Calculated properties

(21-31)-oriented dilithium molybdate surface in #148, Li-terminated, with Li and O beneath, from the bulk band edges; HSE06 hybrid DFT; ionization energy 8.2 eV
(110)-oriented NiRhBO5 surface in #9, Ni-terminated, with O beneath, from the bulk band edges; HSE06 hybrid DFT; ionization energy 7.7 eV
(11-1)-oriented VPS4 surface in #12, S-terminated, with S, P and V beneath, from the bulk band edges; r²SCAN+rVV10; ionization energy 6.0 eV
(001)-oriented barium tetraborate surface in #62, terminated by BaB2O3 (out of BaB4O3), with 2 B (out of BaB4O3), 4 O, 4 O, BaB4O3 and BaB4O3 beneath, from the bulk band edges; HSE06 hybrid DFT; ionization energy 6.4 eV